First-principles data

HSE06 ΔSCF on r²SCAN+rVV10 geometries run on TiO₂(101) (anatase, clean surface), surface Ti atom (bonded to 5 O, and to Cl of the adsorbate; 0.8 Å below the adsorbate-free surface's top heavy atom; one of 2 alike) beside intact adsorbed MoOCl4, adsorption density 0.86 nm⁻² (remark: its lab check passed, but had no case like this; partly dissociated, with a bond stretched by over 18%; its calibration, in a metal, may not carry over; at best metastable, as a reacted form is lower; less sure for a transition metal in a compound) finished: BE(Ti 2p3/2) relative to E_vac of the surface prior to adsorption (single-line experimental calibration) = 463.55 eV
r²SCAN run on pristine fcc Cu, minimal cell that admits no slip, under tension along the (335) plane normal at 0 K, no transverse strain or shear, positive stress means tension finished: normal stress under 30% tensile strain = 22.4 GPa
r²SCAN run on gold (Au) [Fm3̄m], hafnium diffusion by exchange with a vacancy, on the Au sublattice, in a pair with one Au vacancy finished: Bader charge of Hf in the lowest-energy configuration = 2.00 e, magnetic moment of Hf in the lowest-energy state = 0 μB, relaxation volume Ω_rel of the lowest-energy state = -4.0 Å³, shortest Hf-Au distance in the lowest-energy state = 2.88 Å
LAK on r²SCAN geometries run on a-InGaZnO (In:Ga:Zn = 2:1:3), Zn atom (bonded to 4 O; 3.06 Å from the defect) at interstitial H (charge -1; as a hydroxyl; nearest metals Zn at 2.4 Å, Ga at 2.4 Å, In at 2.6 Å, In at 2.8 Å and Zn at 3.0 Å) (remark: such values missed their lab check; a learned potential made the glass; metals trap two of the electrons, and in HSE06 such forms are almost never as stable as charge +1) finished: ⁶⁷Zn quadrupolar coupling constant C_Q = -16.6 MHz
r²SCAN run on amorphous In-Ga-Zn oxide (In:Ga:Zn = 1:3:6), Zn atom (neighbours O at 1.90, 1.91, 1.98 and 2.06 Å; nearest metal Ga at 2.87 Å; 2.47 Å from the defect) at an O vacancy (charge +2; the missing O was bonded to 1 In and 3 Zn; nearest metals Zn at 2.0 Å, Zn at 2.0 Å, In at 2.4 Å, Zn at 2.5 Å and Zn at 2.9 Å) (remark: not checked against measurements; a learned potential made the glass; without the cell's charged background, about 0.2 eV higher per unit of positive charge; with the core hole its sign may differ) finished: initial-state Zn 1s core-level shift (CLS) from the mean Zn binding energy in the defect-free film = 0.32 eV, initial-state Zn 1s core-level binding energy shift relative to the same atom in the defect-free structure = 0.60 eV
r²SCAN ΔSCF on r²SCAN+rVV10 geometries run on uncovered, distorted (100) face of TaN in its cubic phase, surface Ta atom (bonded to 5 N, and to C of the adsorbate; 0.6 Å below the adsorbate-free surface's top heavy atom) beside intact adsorbed Pt(MeCp)Me3, adsorption density 0.65 nm⁻² (remark: its lab check passed, but had no case like this; the thin slab distorts; the surface is metastable, as it has a lower form; partly dissociated, with a bond stretched by over 18%; the slab is probably too thin, so it may be 0.4 eV off; its calibration, in a metal, may not carry over) finished: Ta 4f7/2 binding energy (referenced to the Fermi level, calibrated to one measured line) = 23.99 eV
LAK ΔSCF on r²SCAN geometries run on amorphous GaZnO_x (Ga/Zn = 1/2), O atom (neighbours Ga at 1.77 Å (which has 3 O), Zn at 1.98 Å (4 O), Zn at 2.04 Å (4 O); 3.35 Å from the defect) at an O vacancy (charge +2; the missing O was bonded to 1 Ga and 2 Zn; nearest metals Zn at 1.7 Å, Ga at 2.6 Å, Zn at 3.1 Å, Zn at 3.2 Å and Ga at 3.3 Å) (remark: not checked against measurements; a learned potential made the glass; without the cell's charged background, about 0.2 eV higher per unit of positive charge) finished: O 1s core-level binding energy shift relative to the O average in the defect-free film = 0.60 eV
r²SCAN run on a-InGaZnO (In:Ga:Zn = 1:4:1), Ga atom (bonded to 4 O; 2.64 Å from the defect) at an O vacancy (charge +2; the missing O was bonded to 1 In and 2 Ga; nearest metals Ga at 2.1 Å, In at 2.1 Å, Ga at 2.6 Å, Ga at 3.0 Å and In at 3.5 Å) (remark: not checked against measurements; a learned potential made the glass; without the cell's charged background, about 0.2 eV higher per unit of positive charge; with the core hole its sign may differ) finished: initial-state Ga 1s core-level shift (CLS) from the mean Ga binding energy in the defect-free film = 0.51 eV, initial-state Ga 1s core-level binding energy shift relative to the same atom in the defect-free structure = 0.42 eV
HSE06 run on an O vacancy with added H near the interface of Al2O3 on GaN(0001), 2.7 Å into the amorphous Al2O3 from interface 1, the Ga face, (0001), of GaN against Al2O3 (remark: one site in one model; one charge is only metastable; this method missed its lab check) finished: trap energy ET − EV for the +1/0 transition, with respect to the GaN valence band = 4.22 eV
r²SCAN on HSE06 geometries run on hexagonal lanthanum oxide [P3̄m1], aluminum–hydrogen defect pair (Al_La–Hᵢ), charge 0, spin 1/2, about C1 symmetry, nucleus: H with 1 O at 0.98 Å and 3 La at 2.69 to 2.92 Å, part of the defect, 2.69 Å from the atom with the most spin (remark: this charge is never the stable one; the cell is far too small for this state) finished: isotropic hyperfine constant a of the ¹H nucleus = 0.20 MHz, ¹H anisotropic hyperfine constant b (A∥ = a + 2b) = 0.78 MHz, site spin magnetisation (Voronoi-cell integration) = 0.003 electrons
r²SCAN on HSE06 geometries run on beta-silicon nitride [P6₃/m], vanadium on the silicon site, charge 0, spin 1/2, about Cs symmetry, nucleus: V with 4 N at 1.84 to 1.87 Å, part of the defect and with the most spin (remark: not checked against measurements) finished: ⁵¹V quadrupolar coupling constant = 5.45 MHz
PBEsol run on Ru substituting for Si at the Σ9 (221)[1-10] symmetric tilt grain boundary in fluorite CoSi2, one solute atom per 1.27 nm² (remark: not checked against measurements) finished: Rice-Wang ΔW_sep per solute, most favorable free-surface site on either side of the fracture (< 0 embrittling) = 0.53 eV
r²SCAN+rVV10 run on hydrogenated amorphous silicon carbide (SiC:H) with 42% H (modelled as Si40C44H60), reaction Si-H + H2S → Si-SH + H2 of one molecule with one Si-H bond, at one 1.49 Å bond picked for a low product, with the attacked Si bonded to 1 H and 3 C, and the leaving H to 1 Si, with the molecule beside it, before it reacts (remark: the glass is a bond-switching model) finished: separation between the Si under attack and the departing H = 1.47 Å, internuclear distance r between the attacked silicon and the sulfur of the attacking molecule = 3.49 Å, d(S_molecule–H_transferred) = 1.35 Å, separation between the leaving and transferred hydrogen atoms = 2.36 Å
r²SCAN with HSE06 band edges run on Ga₃AlP₄ [P4̄3m], boron on the phosphorus site, alloy with ordered site occupancies, growth conditions best suited to forming the defect, μ_B − μ_B(elemental) = -0.2 eV, μ_P − μ_P(elemental) = -1.05 eV (remark: not checked against measurements) finished: E_f(q = +3, EF = E_VBM) = 4.09 eV, E_f(q = +2, EF = E_VBM) = 3.85 eV, E_f(q = +1, EF = E_VBM) = 3.50 eV, E_f(q = -1, EF = E_VBM) = 3.48 eV, E_f(q = -2, EF = E_VBM) = 4.35 eV, defect formation energy E^f for a mid-gap Fermi level = 2.06 eV
LC-ωPBE-D3(BJ)/SMD//B3LYP-D4 run on aqueous cleavage of the Si-H bond of Si(OH)-H on an edge of a ten-atom cage cut from silicon and capped with H, as on a (100) face (a cluster model of silicon) by acid hydrolysis with H3O⁺, direct mechanism with no adduct intermediate, 3 additional explicit waters, etchant concentration 1 mol/L (remark: this method missed its lab check; probably too high, as the hydronium must stay beside the bond) finished: free energy of activation ΔG_act (25 °C, max. rise from reactants or any prior minimum) = 115.4 kJ mol⁻¹, log10 k (Eyring, per bond, k in s⁻¹, 25 °C, 1 M etchant) = -7.4
r²SCAN+rVV10 run on (100) surface of HfF₄, ligand transfer F* + SiBr4 → Br* + SiFBr3, which hands Br to a top Hf atom (originally bonded to 6 F), A = 1.52 nm² per surface cell (remark: not checked against measurements; the product has a lower form) finished: energy change of reaction, separated reactants to products after desorption = 0.06 eV, energy to desorb the gaseous product = 0.82 eV
PBEsol ΔSCF on r²SCAN geometries run on 4H-silicon carbide, carbon–fluorine defect pair (C_Si–F_C), 4H polytype, charge -3, on the Si site with 4 C at 1.89 to 1.90 Å, atom: C with 3 Si at 1.76 to 1.77 Å, 2.4 Å from the defect (remark: such values missed their lab check) finished: ΔEB(C 1s) relative to the same site in the perfect lattice = -3.08 eV, C 1s XPS chemical shift vs. the mean of all carbon sites in the defect-free crystal = -3.06 eV
harmonic transition-state theory on RPBE//rev-vdW-DF2 run on reaction MoH2(EtCp)2* → MoH2(cyclo[C(CHCH3)CHCHCHCH])(EtCp)* + H* on Mo(110) precovered with 9.1 NH per nm², lateral cell area: 1.75 nm² (remark: the layer has a lower arrangement that the search missed; the layer rearranges into a higher form than its reference, and a lower one may exist; may be too fast, as any rise to the separated fragments isn't counted) finished: log10(sr) at 300 °C, with sr the reactive sticking coefficient without blocking by the layer = -19.3
RPBE//rev-vdW-DF2 run on SiH₃Cl* → SiH₃* + Cl* on I-precovered, Si-terminated tetragonal MoSi₂(112) (5.6 I/nm²), lateral cell area: 1.24 nm² (remark: the surface itself rearranges; the barrier may be too high, as the path starts above the reactants' lowest state; the layer rearranges into a higher form than its reference, and a lower one may exist; the search may have missed a lower arrangement of the layer) finished: activation energy (Ea) relative to the adsorbed reactant state = 2.60 eV, Ea of the reverse step, with the products adsorbed apart as the reference = 1.17 eV
r²SCAN+rVV10 run on wurtzite AlN co-doped with B (4.17% of cation sites) and La (4.17% of cation sites), σ = 0, Al₄₄B₂La₂N₄₈ SQS (one configuration), lowest path found for P reversal of 48 f.u., no constraint on the path (remark: not checked against measurements) finished: energy barrier for polarization reversal = 72.8 meV per formula unit
ωB97M-V/SMD//B3LYP-D4 with no outer waters run on [Ir(C₂H₃O₂)(H₂O)₅]2+ in water, octahedral, singlet, ligand bound by 1 carboxyl O; ligand, in any protonation state: acetate finished: highest occupied molecular orbital (HOMO) energy = -10.072 eV, LUMO eigenvalue (state may have diffuse character) = 0.348 eV, continuum solvation energy = -939.8 kJ mol⁻¹, total dipole moment (COM origin) = 8.83 D
r²SCAN+rVV10 run on Ag/Ti(0001) (single adatom, B step, triangular microfacet) (remark: this method missed its lab check on barriers; the program warned about an electronic state) finished: Ed on the upper terrace (hop mechanism) = 0.068 eV, EES (hopping), descent saddle relative to terrace saddle = 0.516 eV, saddle-point energy for step descent by exchange relative to the terrace-diffusion saddle point = 0.273 eV
r²SCAN run on amorphous InZnO_x (In/Zn = 1/3), Zn atom (bonded to 3 O and 1 H; to 4 O without the defect; 1.65 Å from the defect) at an O vacancy holding one H (charge -1; as H on metal; the missing O was bonded to 1 In and 3 Zn; nearest metals Zn at 1.9 Å, Zn at 2.0 Å, Zn at 2.1 Å, In at 2.2 Å and Zn at 3.1 Å) (remark: not checked against measurements; a learned potential made the glass; it may ionize in a larger cell; metals trap two of the electrons, and in HSE06 such forms are almost never as stable as charge +1; without the cell's charged background, about 0.2 eV higher per unit of positive charge; with the core hole its sign may differ) finished: initial-state Zn 1s core-level shift (CLS) from the mean Zn binding energy in the defect-free film = 0.64 eV, initial-state Zn 1s core-level binding energy shift relative to the same atom in the defect-free structure = 0.55 eV
DD-RSH-CAM run on rhombohedral barium titanate [R3m], lithium on the titanium site (remark: this charge state isn't settled) finished: nearest-neighbour Li–O distance, charge state +1 = 1.89 Å, Li displacement from the ideal lattice site, charge state +1 = 0.70 Å, nearest-neighbour Li–O distance, charge state 0 = 1.89 Å, Li displacement from the ideal lattice site, charge state 0 = 0.61 Å, nearest-neighbour Li–O distance, charge state -3 = 2.18 Å, Li displacement from the ideal lattice site, charge state -3 = 0.15 Å